Simulation summary

DFT-PBEsol predicts that the neutral zinc vacancy (V_Zn) (site 5 of 6) in Mg₃Zn₈Ga in Cm, No. 8 (36-atom cell, from the pure elements) has a formation energy E_f of 0.21 eV. DFT-HSE06 gives a neutral copper interstitial defect (Cuᵢ) in La₅YSb₆ in C2/m, No. 12 (36-atom cell, from the pure elements) (remark: doubtful: it includes the strain energy of another functional's geometry) a formation energy E_f of -0.07 eV. r2SCAN+D3(BJ) gives a neutral magnesium-on-platinum antisite (Mg_Pt) (site 4 of 5) in Mg₄Pt₅Sn₆ in Cm, No. 8 (45-atom cell, from the pure elements) a formation energy E_f of 2.60 eV. rev-vdW-DF2 predicts that the neutral selenium vacancy (V_Se) (site 3 of 5) in TaSn₂SSe₅ in Cm, No. 8 (27-atom cell, from the pure elements) (remark: doubtful: it includes the strain energy of another functional's geometry) has a formation energy E_f of 1.01 eV. PET-OMat-S+D3(BJ) (machine-learned potential) gives a neutral S interstitial in SrCu2GeS4 in P3221 (24-atom cell, from the pure elements) a formation energy E_f of 0.55 eV. DFT-r2SCAN predicts that a neutral manganese-on-zinc antisite (Mn_Zn) in Mn₂ZnC in P6₃/mmc, No. 194 (32-atom cell, from the pure elements) has a formation energy E_f of 0.22 eV. DFT-r2SCAN gives a neutral native tin interstitial (Snᵢ) in Au₂CuSn₃ in P312, No. 149 (36-atom cell, from the pure elements) a formation energy E_f of 1.26 eV. DFT-PBEsol predicts that the neutral iridium vacancy (V_Ir) (6-fold site) in Ir₃Ni₅Si₈ in Cm, No. 8 (32-atom cell, from the pure elements) has a formation energy E_f of 2.38 eV. DFT-PBEsol gives a neutral aluminum-on-arsenic antisite (Al_As) in Al₃AsSb₂ in P6₃mc, No. 186 (48-atom cell, from the pure elements) a formation energy E_f of 2.97 eV. r2SCAN+rVV10 gives a neutral gallium-on-zirconium antisite (Ga_Zr) in Zr₂GaSb₃ in P4̄m2, No. 115 (24-atom cell, from the pure elements) (remark: doubtful: it includes the strain energy of another functional's geometry) a formation energy E_f of 3.73 eV. r2SCAN+SOC predicts that a neutral B interstitial in Ag4Al3 in P1 (28-atom cell, Al-rich) (remark: doubtful: it includes the strain energy of another functional's geometry) has a formation energy E_f of 1.10 eV. r2SCAN+D3(BJ) gives the neutral tungsten vacancy (V_W) (site 2 of 2) in Ta₂W₃C₅ in Amm2, No. 38 (30-atom cell, from the pure elements) (remark: doubtful: it includes the strain energy of another functional's geometry) a formation energy E_f of 5.36 eV. DFT-PBEsol gives a neutral iron-on-hafnium antisite (Fe_Hf) in Hf₄FeIr₃ in I4/mmm, No. 139 (32-atom cell, from the pure elements) a formation energy E_f of 1.91 eV. AM05 predicts that a neutral Ag vacancy in ScAgSe2 in P-421m (32-atom cell, from the pure elements) (remark: doubtful: it includes the strain energy of another functional's geometry) has a formation energy E_f of 0.53 eV. DFT-HSE06 predicts that the neutral aluminum vacancy (V_Al) (13-fold site) in Rh₃Al₄ in R3̄m, No. 166 (28-atom cell, Rh-rich) (remark: doubtful: it includes the strain energy of another functional's geometry) has a formation energy E_f of 1.68 eV. DFT-r2SCAN gives the neutral selenium vacancy (V_Se) (next to 2 Ag and 1 Se) in CsAgSe₄ in P2₁2₁2₁, No. 19 (24-atom cell, from the pure elements) a formation energy E_f of 0.64 eV. DFT-PBEsol predicts that the neutral sodium vacancy (V_Na) (site 1 of 2) in sodium hexachloromolybdate(III) in P3̄1c, No. 163 (40-atom cell, from the pure elements) has a formation energy E_f of 2.92 eV. r2SCAN+rVV10 predicts that a neutral Ta vacancy in Rb2TaSCl5 in I4mm (36-atom cell, from the pure elements) has a formation energy E_f of 7.28 eV. SOGGA11 gives the neutral platinum vacancy (V_Pt) in Ca₂Pt₃Zn in R3̄m, No. 166 (24-atom cell, from the pure elements) (remark: doubtful: it includes the strain energy of another functional's geometry) a formation energy E_f of 2.26 eV. DFT-r2SCAN gives a neutral native indium interstitial (Inᵢ) in Mg₁₄InBi in P6̄m2, No. 187 (48-atom cell, from the pure elements) (remark: doubtful) a formation energy E_f of 1.73 eV. DFT-PBEsol predicts that a neutral Cl vacancy (site 2 of 2) in KLaIn2Cl6 in R3 (30-atom cell, from the pure elements) has a formation energy E_f of 3.74 eV. DFT-HSE06 gives a neutral oxygen interstitial defect (Oᵢ) in Ca₂Pt₇GaP₃ in I4̄m2, No. 119 (26-atom cell, from the pure elements) (remark: doubtful: it includes the strain energy of another functional's geometry) a formation energy E_f of -1.69 eV. DFT-r2SCAN gives a neutral boron interstitial defect (Bᵢ) in ZrMnRh₂ in P4/mmm, No. 123 (32-atom cell, from the pure elements) (remark: not the ground state) a formation energy E_f of 0.43 eV. DFT (LDA) predicts that the neutral gold vacancy (V_Au) in CaAu in Cmcm, No. 63 (24-atom cell, Au-rich) (remark: doubtful: it includes the strain energy of another functional's geometry) has a formation energy E_f of 1.58 eV. DFT-HSE06 predicts that a neutral Pt vacancy in Pt2SSe in P-4m2 (32-atom cell, from the pure elements) (remark: doubtful: it includes the strain energy of another functional's geometry) has a formation energy E_f of 2.77 eV. MS-B86bl predicts that the neutral sulfur vacancy (V_S) (site 5 of 6) in a sheet of Sb₃AsS₆ (40-atom cell, from the pure elements) (remark: doubtful: it includes the strain energy of another functional's geometry) has a formation energy E_f of 1.03 eV. DFT-r2SCAN predicts that a neutral Rh vacancy in CaRh2GaGe in I4mm (25-atom cell, from the pure elements) has a formation energy E_f of 2.15 eV. DFT-PBEsol gives a neutral Zn vacancy (site 2 of 3) in CaAg2Zn9 in C2/m (36-atom cell, from the pure elements) a formation energy E_f of 0.78 eV. DFT-PBEsol predicts that the neutral cobalt vacancy (V_Co) in Sr₂RhCoSi₂ in P4̄m2, No. 115 (24-atom cell, from the pure elements) has a formation energy E_f of 2.12 eV. r2SCAN+SOC predicts that the neutral sulfur vacancy (V_S) (site 1 of 3) in Ba₃Nb₂S₇ in I4/mmm, No. 139 (24-atom cell, from the pure elements) (remark: doubtful: it includes the strain energy of another functional's geometry) has a formation energy E_f of 2.82 eV. rVV10 gives a neutral selenium-on-sulfur antisite (Se_S) (site 4 of 6) in TaMoS₃Se in P3m1, No. 156 (36-atom cell, from the pure elements) a formation energy E_f of 0.49 eV. DFT (LDA) gives the neutral gold vacancy (V_Au) (next to 1 Au, 4 Cu, 4 Sb and 1 Sn) in Au₂Cu₂SnSb in I4mm, No. 107 (30-atom cell, from the pure elements) (remark: doubtful: it includes the strain energy of another functional's geometry) a formation energy E_f of 1.08 eV.